Simulation summary

Zr2CoNi3Si4 (P-4m2), neutral Co-on-Zr antisite, 40-atom cell, from the pure elements | MACE-MPA-0 (machine-learned potential) | formation energy 4.00 eV
Zr2AuZn (I4/mmm), neutral Zn vacancy, 32-atom cell, from the pure elements | HSE06 (remark: doubtful: it includes the strain energy of another functional's geometry) | formation energy 1.97 eV
Y5ZrSb6 (C2/m, no. 12), neutral Y vacancy (site 2 of 3), 36-atom cell, μ_i = μ_i(pure element) | r2SCAN (remark: doubtful) | formation energy 3.92 eV
BeB2C2 (Pmmn, no. 59), neutral Be-on-B antisite defect (site 3 of 3), 40-atom cell, μ_i = μ_i(pure element) | SCAN+rVV10 (remark: doubtful: it includes the strain energy of another functional's geometry) | formation energy 2.78 eV
Sr2CaAu4Ga3 (P-4m2, no. 115), neutral Ca interstitial, 30-atom cell, μ_i = μ_i(pure element) | r2SCAN+SOC (remark: doubtful: it includes the strain energy of another functional's geometry) | formation energy 0.50 eV
Mg5PtZn4 (P4/mmm, no. 123), neutral Pt-on-Zn antisite defect (8-fold site), 40-atom cell, μ_i = μ_i(pure element) | PBEsol (remark: doubtful) | formation energy -1.71 eV
YPtSi2 (P21/m), neutral Pt-on-Si antisite (3-fold site), 32-atom cell, from the pure elements | r2SCAN+SOC | formation energy -0.92 eV
YCuSi (P63/mmc, no. 194), neutral Y interstitial, 24-atom cell, μ_i = μ_i(pure element) | r2SCAN | formation energy 3.47 eV
Hf3Ti2W3C4 (P3m1, no. 156), neutral Hf vacancy (site 2 of 3), 48-atom cell, μ_i = μ_i(pure element) | PBEsol | formation energy 4.74 eV
CsKSiH6 (F-43m), neutral K interstitial, 72-atom cell, from the pure elements | LDA (remark: doubtful: it includes the strain energy of another functional's geometry) | formation energy 0.07 eV
ordered Sn0.8Ge0.2S0.8Se1.2 (P3m1, no. 156), neutral S vacancy (site 1 of 4), 45-atom cell, μ_i = μ_i(pure element) | BLYP+D3(BJ) (remark: doubtful: it includes the strain energy of another functional's geometry) | formation energy 0.55 eV
YCu3Al2 (P6/mmm, no. 191), neutral N in an interstitial position, 36-atom cell, μ_i = μ_i(pure element) | r2SCAN-L (remark: doubtful: it includes the strain energy of another functional's geometry) | formation energy -0.82 eV